Calculated properties

r2SCAN predicts that a Ga atom (bonded to 4 O; 3.94 Å from the defect) at interstitial H (charge -1; as H on metal; nearest metals Ga at 1.5 Å, Zn at 2.6 Å, Ga at 3.0 Å, Ga at 3.0 Å and Ga at 3.1 Å) in amorphous In-Ga-Zn oxide (In:Ga:Zn = 1:3:2) (remark: such values missed their lab check; a learned potential made the glass; usually not the lowest form at this charge) has a C_Q(⁷¹Ga) of -19.8 MHz and an EFG asymmetry parameter η of 0.77.
HSE06 on r²SCAN geometries predicts that a Ga atom (neighbours O at 1.81, 1.81 and 1.85 Å; H at 1.65 Å; nearest metal In at 2.95 Å; 1.65 Å from the defect) at an O vacancy holding one H (charge -1; as H on metal; the missing O was bonded to 2 In and 1 Ga; nearest metals Ga at 1.9 Å, In at 2.0 Å, In at 3.1 Å, Zn at 3.1 Å and In at 3.8 Å) in low-density a-InGaZnO4 (ρ = 4.75 g/cm³) (remark: such values missed their lab check; a learned potential made the glass; it may ionize in a larger cell; metals trap two of the electrons, and in HSE06 such forms are almost never as stable as charge +1) has a C_Q(⁷¹Ga) of 13.8 MHz and an EFG asymmetry parameter η of 0.21.
HSE06 on r²SCAN geometries gives a Ga atom (bonded to 4 O at 1.79 to 1.83 Å) in a-Ga-Zn-O (cation ratio Ga:Zn = 5:1) (pristine, quenched model 2) (remark: such values missed their lab check; a learned potential made the glass; the sign means little, as η is near 1) a C_Q(⁷¹Ga) of 14.6 MHz.
HSE06 on r²SCAN geometries predicts that a Ga atom (bonded to 5 O at 1.84 to 2.00 Å) in amorphous In-Ga oxide (In:Ga = 2:1) (defect-free, quenched sample 2) (remark: such values missed their lab check; a learned potential made the glass) has a C_Q(⁷¹Ga) of 10.2 MHz.
HSE06 on r²SCAN geometries gives a Ga atom (bonded to 6 O; 3.69 Å from the defect) at an O vacancy (charge 0; the missing O was bonded to 3 Ga; nearest metals Ga at 1.5 Å, Ga at 1.7 Å, Ga at 2.3 Å, Ga at 3.1 Å and Zn at 3.1 Å) in non-crystalline In–Ga–Zn oxide with [In]:[Ga]:[Zn] = 1:4:1 (remark: such values missed their lab check; a learned potential made the glass) a C_Q(⁷¹Ga) of -5.6 MHz.
HSE06 on r²SCAN geometries gives a Ga atom (neighbours O at 1.81, 1.84, 1.85 and 1.91 Å; nearest metal Ga at 3.12 Å; 2.4 Å from the defect) at interstitial H (charge +1; as a hydroxyl; nearest metals Ga at 2.3 Å, Ga at 2.4 Å, Ga at 2.4 Å, Ga at 2.8 Å and Ga at 3.0 Å) in amorphous Ga2O3 (remark: such values missed their lab check; a learned potential made the glass) a C_Q(⁷¹Ga) of 15.8 MHz and an EFG asymmetry parameter η of 0.65.
r2SCAN gives a Ga atom (bonded to 5 O; 3.87 Å from the defect) at interstitial H (charge -1; as H on metal; nearest metals Ga at 1.5 Å, Ga at 2.5 Å, In at 2.5 Å, Ga at 3.0 Å and Ga at 3.2 Å) in a-In-Ga-O (cation ratio In:Ga = 1:5) (remark: such values missed their lab check; a learned potential made the glass; usually not the lowest form at this charge; includes a lasting rearrangement of the glass) a C_Q(⁷¹Ga) of -21.9 MHz and an EFG asymmetry parameter η of 0.80.
r2SCAN predicts that a Ga atom (bonded to 4 O; 2.58 Å from the defect) at interstitial H (charge -1; as a hydroxyl; nearest metals Ga at 2.6 Å, In at 2.6 Å, Ga at 2.6 Å, In at 2.7 Å and Ga at 3.1 Å) in non-crystalline In–Ga–Zn oxide with [In]:[Ga]:[Zn] = 2:2:1 (remark: such values missed their lab check; a learned potential made the glass; it may ionize in a larger cell; metals trap two of the electrons, and in HSE06 such forms are almost never as stable as charge +1) has a C_Q(⁷¹Ga) of -31.4 MHz and an EFG asymmetry parameter η of 0.45.
HSE06 on r²SCAN geometries gives a Ga atom (bonded to 4 O and 1 H; to 4 O without the defect; 2.18 Å from the defect) at interstitial H (charge -1; as H on metal; nearest metals Ga at 1.6 Å, Ga at 2.2 Å, Ga at 3.0 Å, Zn at 3.1 Å and Zn at 3.3 Å) in amorphous Ga-Zn oxide (Ga:Zn = 1:1) (remark: such values missed their lab check; a learned potential made the glass; usually not the lowest form at this charge) a C_Q(⁷¹Ga) of 27.4 MHz.
LAK on r²SCAN geometries predicts that a Ga atom (bonded to 4 O; 3.63 Å from the defect) at an O vacancy holding one H (charge -1; as H on metal; the missing O was bonded to 2 In and 2 Zn; nearest metals In at 2.1 Å, Zn at 2.2 Å, Zn at 2.3 Å, In at 2.4 Å and In at 2.8 Å) in non-crystalline In–Ga–Zn oxide with [In]:[Ga]:[Zn] = 4:2:3 (remark: such values missed their lab check; a learned potential made the glass; it may ionize in a larger cell; metals trap two of the electrons, and in HSE06 such forms are almost never as stable as charge +1) has a C_Q(⁷¹Ga) of 14.8 MHz.
HSE06 on r²SCAN geometries gives a Ga atom (bonded to 4 O at 1.83 to 1.89 Å) in amorphous In-Ga-Zn oxide (In:Ga:Zn = 4:1:1) (defect-free, quenched sample 3) (remark: such values missed their lab check; a learned potential made the glass) a C_Q(⁷¹Ga) of -9.5 MHz.
r2SCAN predicts that a Ga atom (bonded to 5 O at 1.83 to 2.18 Å) in a-In-Ga-O (cation ratio In:Ga = 1:1) (pristine, quenched model 3) (remark: such values missed their lab check; a learned potential made the glass) has a C_Q(⁷¹Ga) of 15.7 MHz and an EFG asymmetry parameter η of 0.31.
r2SCAN predicts that a Ga atom (bonded to 4 O; 3.73 Å from the defect) at interstitial H (charge +1; as a hydroxyl; nearest metals Ga at 2.5 Å, Ga at 2.6 Å, In at 2.7 Å, Ga at 2.7 Å and In at 2.9 Å) in a-In-Ga-O (cation ratio In:Ga = 1:2) (remark: such values missed their lab check; a learned potential made the glass; includes a lasting rearrangement of the glass) has a C_Q(⁷¹Ga) of 19.6 MHz and an EFG asymmetry parameter η of 0.32.
LAK on r²SCAN geometries predicts that a Ga atom (bonded to 5 O; 3.12 Å from the defect) at an O vacancy (charge +2; the missing O was bonded to 3 In and 1 Ga; nearest metals In at 2.2 Å, Ga at 2.3 Å, In at 2.3 Å, In at 2.8 Å and Ga at 3.1 Å) in a-In-Ga-O (cation ratio In:Ga = 3:1) (remark: such values missed their lab check; a learned potential made the glass) has a C_Q(⁷¹Ga) of 15.4 MHz.
r2SCAN predicts that a Ga atom (with a share of the trapped electrons; neighbours O at 1.88, 1.90 and 1.99 Å; nearest metal Ga at 2.40 Å; 3.27 Å from the defect) at an O vacancy holding one H (charge -1; as H on metal; the missing O was bonded to 3 Ga; nearest metals Ga at 1.9 Å, Ga at 1.9 Å, Ga at 2.3 Å, Zn at 3.2 Å and Ga at 3.3 Å) in a-Ga-Zn-O (cation ratio Ga:Zn = 2:1) (remark: such values missed their lab check; a learned potential made the glass; metals trap two of the electrons, and in HSE06 such forms are almost never as stable as charge +1) has a C_Q(⁷¹Ga) of 30.4 MHz and an EFG asymmetry parameter η of 0.51.